## the gas-phase dissociation Ru(MeCp)⁺ → Ru⁺ + MeCp
ωB97M-V//ωB97X-D3(BJ) results
remark: not checked against measurements; unsure, as CCSD(T) disagrees; an atom's spin-orbit lowering may be too small
dissociation energy D_0: 4.58 eV

## the gas-phase dissociation GeMe3(OSiH3)⁺ → GeMe2(OSiH3)⁺ + CH3
ωB97M-V//ωB97X-D3(BJ) results
remark: not checked against measurements
dissociation energy D_0: 0.68 eV

## gas-phase dissociation W(vinyl)F5⁻ → W(vinyl)F4⁻ (rearranged) + F
ωB97M-V//ωB97X-D3(BJ) results
remark: not checked against measurements; a ground state's spin is unsure
dissociation energy D_0: 5.00 eV

## gas-phase dissociation BCl2(NMe3)⁺ → BCl2 + NMe3⁺
ωB97M-V//ωB97X-D3(BJ) results
remark: not checked against measurements
dissociation energy D_0: 4.13 eV

## the gas-phase dissociation SnMe3(tBu)⁺ → SnMe2(tBu) + CH3⁺
ωB97M-V//ωB97X-D3(BJ) results
remark: not checked against measurements
dissociation energy D_0: 5.14 eV

## loss of F⁻ from gaseous AsFCl2⁻ to give AsCl2
ωB97M-V//ωB97X-D3(BJ) results
remark: not checked against measurements
dissociation energy D_0: 2.79 eV

## gas-phase fragmentation of HfFCl$_3$⁺ to Cl⁺ and neutral HfFCl$_2$
ωB97M-V//ωB97X-D3(BJ) results
remark: not checked against measurements
dissociation energy D_0: 6.75 eV

## the gas-phase dissociation HfOF⁻ → HfO⁻ + F
ωB97M-V//ωB97X-D3(BJ) results
remark: not checked against measurements
dissociation energy D_0: 7.10 eV

## the gas-phase dissociation ZrCl2(OMe)⁺ → ZrCl(OMe)⁺ + Cl
ωB97M-V//ωB97X-D3(BJ) results
remark: not checked against measurements
dissociation energy D_0: 4.65 eV

## gas-phase dissociation C4H2⁺ → C2H⁺ + C2H, parent molecule: butadiyne
ωB97M-V//ωB97X-D3(BJ) results
remark: not checked against measurements
dissociation energy D_0: 8.75 eV

## F atom loss from gas-phase ReF$_6$⁻ to give ReF$_5$⁻
ωB97M-V//ωB97X-D3(BJ) results
remark: not checked against measurements
dissociation energy D_0: 4.95 eV

## gas-phase dissociation AlMe2(SH)⁻ → AlMe(SH) + CH3⁻
ωB97M-V//ωB97X-D3(BJ) results
remark: not checked against measurements
dissociation energy D_0: 3.62 eV

## gas-phase dissociation IrCp(py)⁻ (rearranged) → Ir(py)⁻ (as loosely held pieces) + Cp, py: pyridine
ωB97M-V//ωB97X-D3(BJ) results
remark: not checked against measurements; a ground state's spin is unsure; the ion is at best metastable; a dipole-bound anion wouldn't show in this basis
dissociation energy D_0: 4.51 eV

## gas-phase dissociation In(O2CH)3⁺ (rearranged) → In(O2CH)2 + O2CH⁺ (rearranged)
ωB97M-V//ωB97X-D3(BJ) results
remark: not checked against measurements
dissociation energy D_0: 1.36 eV

## gas-phase fragmentation of ClCO⁺ to Cl⁺ and neutral CO
ωB97M-V//ωB97X-D3(BJ) results
remark: not checked against measurements
dissociation energy D_0: 4.98 eV

## gas-phase dissociation Nb(NtBu)Cl3⁺ → NbCl3 + NtBu⁺ (rearranged)
ωB97M-V//ωB97X-D3(BJ) results
remark: not checked against measurements; the double hybrid and the other functionals disagree
dissociation energy D_0: 2.08 eV

## gas-phase dissociation BCl(NEt2)⁺ → B(NEt2)⁺ + Cl
ωB97M-V//ωB97X-D3(BJ) results
remark: not checked against measurements
dissociation energy D_0: 5.70 eV

## Cl atom loss from gas-phase MoCl$_5$(NH$_2$)⁻ to give MoCl$_4$(NH$_2$)⁻
ωB97M-V//ωB97X-D3(BJ) results
remark: not checked against measurements; far from the other functionals
dissociation energy D_0: 1.59 eV

## F atom loss from gas-phase CuF$_2$⁻ to give CuF⁻
ωB97M-V//ωB97X-D3(BJ) results
remark: not checked against measurements
dissociation energy D_0: 5.90 eV

## gas-phase dissociation GeMeF3⁺ → GeMeF2 + F⁺
ωB97M-V//ωB97X-D3(BJ) results
remark: not checked against measurements
dissociation energy D_0: 10.96 eV

## the gas-phase dissociation InMe(AsH3)⁻ → In(AsH3) + CH3⁻
ωB97M-V//ωB97X-D3(BJ) results
remark: not checked against measurements; more diffuse functions might bind the anion more
dissociation energy D_0: 2.39 eV

## gas-phase dissociation GaMe2Br⁻ → GaMe2⁻ + Br
ωB97M-V//ωB97X-D3(BJ) results
remark: not checked against measurements
dissociation energy D_0: 3.57 eV

## gas-phase dissociation Ru(dmbd)(CO)2⁻ → Ru(dmbd)(CO)⁻ + CO, dmbd: 2,3-dimethylbutadiene
ωB97M-V//ωB97X-D3(BJ) results
remark: not checked against measurements
dissociation energy D_0: 2.20 eV

## gas-phase dissociation Zr(OiPr)2⁺ → Zr(OiPr)⁺ + OiPr
ωB97M-V//ωB97X-D3(BJ) results
remark: not checked against measurements
dissociation energy D_0: 5.25 eV